Calculated properties

## Sr2Ir4ZnGa3 (P-4m2)
r²SCAN results
ρλ figure of merit along the worst transport axis: 44.7 ×10⁻¹⁶ Ω m²

## Zr₂VRh₅ (Pbam)
r²SCAN results
ρλ figure of merit along the worst transport axis: 20.9 ×10⁻¹⁶ Ω m²
spin polarization of the current: 2 %

## Tl₂Cu₂MnTe₄ (C2/m)
r2SCAN+rVV10 results
ρλ figure of merit along the worst transport axis: 48.5 ×10⁻¹⁶ Ω m²
spin polarization of the current: 51 %

## Ta₂Pd₉Al (P4/mmm)
r²SCAN results
ρλ figure of merit along the worst transport axis: 39.9 ×10⁻¹⁶ Ω m²

## SrYMg₆ (Amm2)
r²SCAN results
ρλ figure of merit along the worst transport axis: 16.3 ×10⁻¹⁶ Ω m²

## V₄GaAl₃ (C2/m)
r²SCAN results
ρλ figure of merit along the worst transport axis: 29.0 ×10⁻¹⁶ Ω m²

## La₆Ru₂PtCl₃ (C2/m)
r2SCAN+rVV10 results
ρλ figure of merit along the worst transport axis: 310 ×10⁻¹⁶ Ω m²

## Mg2Pd3Zn6 (P-1)
r²SCAN results
ρλ figure of merit along the worst transport axis: 17.6 ×10⁻¹⁶ Ω m²

## SrLa₂Zn₉ (R3̄m)
r²SCAN results
ρλ figure of merit along the worst transport axis: 15.1 ×10⁻¹⁶ Ω m²

## Ag5Ga3 (P-4m2)
r²SCAN results
ρλ figure of merit along the worst transport axis: 19.9 ×10⁻¹⁶ Ω m²

## Ca₅Bi (Cmmm)
r²SCAN results
ρλ figure of merit along the worst transport axis: 41.6 ×10⁻¹⁶ Ω m²

## VWMo (Amm2)
r²SCAN results
ρλ figure of merit along the worst transport axis: 10.9 ×10⁻¹⁶ Ω m²

## Sc3RuPt2 (P4/mmm)
r²SCAN results
ρλ figure of merit along the worst transport axis: 24.4 ×10⁻¹⁶ Ω m²

## BaCaBi (P4/nmm)
r2SCAN+rVV10 results
ρλ figure of merit along the worst transport axis: 114 ×10⁻¹⁶ Ω m²
spin polarization of the current: 79 %

## BaNi₈As₄ (I4/m)
r²SCAN results
ρλ figure of merit along the worst transport axis: 19.0 ×10⁻¹⁶ Ω m²

## TaCoIr (C2/m)
r²SCAN results
ρλ figure of merit along the worst transport axis: 20.0 ×10⁻¹⁶ Ω m²
spin polarization of the current: 30 %